Calculated properties

compound; space group; method; average electron effective mass [mₑ]
AuS2Br; C222_1; r²SCAN+rVV10; 0.59
AgTlAt2; I4/mcm; r²SCAN+rVV10; 0.37
Ba4RhAsBr2; P2/m; r²SCAN+rVV10; 0.59
LiTl3Pa2Se6; C2/m; r²SCAN+rVV10; 2.00
AlNbCl8; Cmcm; r²SCAN+rVV10; 8.40
ordered Ag2Te0.75Se0.25; P1; r2SCAN meta-GGA; 0.23
AgCuIn10S16; P-4m2; r2SCAN meta-GGA; 0.14
MgGaAlTe2Se2; C2; r²SCAN+rVV10; 0.35
Ba6ZnCo5Si6O24; P1; r²SCAN+U; 0.59
RbK4AuP2; P6_3/mmc; r²SCAN+rVV10; 0.31
CaMn2(P2O7)2; P1; r²SCAN+U; 1.10
C5H5BBrNO2; P2_1/c; r²SCAN+rVV10; 2.50